{"compound": "V_O containing one H in amorphous In_1Ga_4Zn_1O_x", "system": "24 sampled sites that can trap electrons, Fermi level at the conduction band minimum", "method": "DD-PBE0", "remark": "a learned potential made the glass; not checked against measurements", "proportion of sites with equilibrium charge state +1 [%]": 58, "proportion of sites with equilibrium charge state -1 [%]": 42}
{"compound": "H_O in a-InGaO (In:Ga = 3:1)", "system": "16 sampled sites that can trap electrons, Fermi level at the conduction band minimum", "method": "DFT-r2SCAN", "remark": "a learned potential made the glass; not checked against measurements", "proportion of sites with equilibrium charge state +1 [%]": 100}
{"compound": "single H atom trapped in an O vacancy in low-density amorphous InGaZnO4 (5.53 g cm⁻³)", "system": "24 sampled sites that can trap electrons, Fermi level at the conduction band minimum", "method": "DD-PBE0", "remark": "a learned potential made the glass; not checked against measurements", "proportion of sites with equilibrium charge state +1 [%]": 58, "proportion of sites with equilibrium charge state -1 [%]": 42}
{"compound": "interstitial H in amorphous In-Ga-Zn oxide (In:Ga:Zn = 10:1:1)", "system": "28 sampled sites that can trap electrons, Fermi level at the conduction band minimum", "method": "DD-PBE0", "remark": "a learned potential made the glass", "proportion of sites with equilibrium charge state +1 [%]": 100}
{"compound": "an O vacancy holding one H in amorphous In-Ga-Zn oxide (In:Ga:Zn = 1:3:2)", "system": "24 sampled sites that can trap electrons, Fermi level at the conduction band minimum", "method": "DFT-r2SCAN", "remark": "a learned potential made the glass; not checked against measurements", "proportion of sites with equilibrium charge state +1 [%]": 100}
{"compound": "H_O in a-InZnO (In:Zn = 1:3)", "system": "21 sampled sites that can trap electrons, Fermi level at the conduction band minimum", "method": "HISS", "remark": "a learned potential made the glass; not checked against measurements", "proportion of sites with equilibrium charge state +1 [%]": 100}
{"compound": "V_O containing one H in amorphous In_4Ga_1Zn_1O_x", "system": "17 sampled sites that can trap electrons, Fermi level at the conduction band minimum", "method": "DD-PBE0", "remark": "a learned potential made the glass; not checked against measurements", "proportion of sites with equilibrium charge state +1 [%]": 100}
{"compound": "amorphous indium zinc oxide (In:Zn = 2:1 in atomic ratio) with interstitial hydrogen", "system": "32 sampled sites that can trap electrons, Fermi level at the conduction band minimum", "method": "DFT-r2SCAN", "remark": "a learned potential made the glass", "proportion of sites with equilibrium charge state +1 [%]": 100}
{"compound": "interstitial H in a non-crystalline In-Ga-Zn mixed oxide (In:Ga:Zn = 5:1:6 by moles of metal)", "system": "24 sampled sites that can trap electrons, Fermi level at the conduction band minimum", "method": "HSE06 (relaxed in HSE06)", "remark": "a learned potential made the glass", "proportion of sites with equilibrium charge state +1 [%]": 100}
{"compound": "V_O containing one H in amorphous In_1Ga_3Zn_6O_x", "system": "24 sampled sites that can trap electrons, Fermi level at the conduction band minimum", "method": "DFT-r2SCAN", "remark": "a learned potential made the glass; not checked against measurements", "proportion of sites with equilibrium charge state +1 [%]": 100}
{"compound": "an O vacancy holding one H in amorphous In-Zn oxide (In:Zn = 1:5)", "system": "17 sampled sites that can trap electrons, Fermi level at the conduction band minimum", "method": "DFT-r2SCAN", "remark": "a learned potential made the glass; not checked against measurements", "proportion of sites with equilibrium charge state +1 [%]": 100}
{"compound": "V_O containing one H in amorphous In_1Ga_2Zn_1O_x", "system": "24 sampled sites that can trap electrons, Fermi level at the conduction band minimum", "method": "HISS", "remark": "a learned potential made the glass; not checked against measurements", "proportion of sites with equilibrium charge state +1 [%]": 83, "proportion of sites with equilibrium charge state -1 [%]": 17}
{"compound": "interstitial H in a non-crystalline In-Ga-Zn mixed oxide (In:Ga:Zn = 2:1:1 by moles of metal)", "system": "26 sampled sites that can trap electrons, Fermi level at the conduction band minimum", "method": "HSE06 (relaxed in HSE06)", "remark": "a learned potential made the glass", "proportion of sites with equilibrium charge state +1 [%]": 100}
{"compound": "H_O in a-GaZnO (Ga:Zn = 1:5)", "system": "21 sampled sites that can trap electrons, Fermi level at the conduction band minimum", "method": "HISS", "remark": "a learned potential made the glass; not checked against measurements", "proportion of sites with equilibrium charge state +1 [%]": 95, "proportion of sites with equilibrium charge state -1 [%]": 5}
{"compound": "V_O containing one H in amorphous In_3Sn_1Zn_2O_x", "system": "11 sampled sites that can trap electrons, Fermi level at the conduction band minimum", "method": "DFT-r2SCAN", "remark": "a learned potential made the glass; not checked against measurements", "proportion of sites with equilibrium charge state +1 [%]": 100}
{"compound": "H_O in a-GaZnO (Ga:Zn = 5:1)", "system": "24 sampled sites that can trap electrons, Fermi level at the conduction band minimum", "method": "DFT-HSE06", "remark": "a learned potential made the glass; not checked against measurements", "proportion of sites with equilibrium charge state +1 [%]": 67, "proportion of sites with equilibrium charge state -1 [%]": 33}
{"compound": "H_O in a-InGaO (In:Ga = 1:1)", "system": "24 sampled sites that can trap electrons, Fermi level at the conduction band minimum", "method": "HISS", "remark": "a learned potential made the glass; not checked against measurements", "proportion of sites with equilibrium charge state +1 [%]": 92, "proportion of sites with equilibrium charge state -1 [%]": 8}
{"compound": "amorphous indium zinc oxide (In:Zn = 5:1 in atomic ratio) with interstitial hydrogen", "system": "28 sampled sites that can trap electrons, Fermi level at the conduction band minimum", "method": "DFT-HSE06", "remark": "a learned potential made the glass", "proportion of sites with equilibrium charge state +1 [%]": 100}
{"compound": "amorphous indium zinc oxide (In:Zn = 1:2 in atomic ratio) with interstitial hydrogen", "system": "28 sampled sites that can trap electrons, Fermi level at the conduction band minimum", "method": "DFT-HSE06", "remark": "a learned potential made the glass", "proportion of sites with equilibrium charge state +1 [%]": 100}
{"compound": "interstitial H in a non-crystalline In-Ga-Zn mixed oxide (In:Ga:Zn = 3:2:1 by moles of metal)", "system": "32 sampled sites that can trap electrons, Fermi level at the conduction band minimum", "method": "HSE06 (relaxed in HSE06)", "remark": "a learned potential made the glass", "proportion of sites with equilibrium charge state +1 [%]": 100}
{"compound": "amorphous indium zinc oxide (In:Zn = 1:1 in atomic ratio) with interstitial hydrogen", "system": "28 sampled sites that can trap electrons, Fermi level at the conduction band minimum", "method": "DFT-HSE06", "remark": "a learned potential made the glass", "proportion of sites with equilibrium charge state +1 [%]": 100}